{"compound": "wurtzite AlN", "space_group": "P63mc", "system": "B on Al's site next to Y on Al's site, in its lowest form at each charge", "method": "DD-r2SCAN", "remark": "not checked against measurements", "(+1/0) charge transition level above the VBM [eV]": 1.44, "pressure coefficient of the (+1/0) transition level relative to the valence band maximum [meV/GPa]": -16, "∂(E_CBM − ε(+1/0))/∂P [meV/GPa]": 60}
{"compound": "monoclinic HfO2", "space_group": "P21/c", "system": "Ca on Hf's site next to a vacancy of O, on the O site with 3 Hf neighbours at a mean 2.08 Å, net spin 1 μB at charge +1 and 0 μB at charge 0", "method": "HISS", "remark": "one charge is never the lowest (negative U); this method missed its lab check", "(+1/0) charge transition level above the VBM [eV]": 1.11, "(+1/0) charge transition level below the CBM [eV]": 5.46}